We ran PBE0@PBE on Al2Te3 (aluminum telluride) (#9) and found that its calculated lowest direct bandgap is 2.756 eV. Measurements on Al2Te3 (hexagonal, P63mc) find a band gap of 2.3 eV.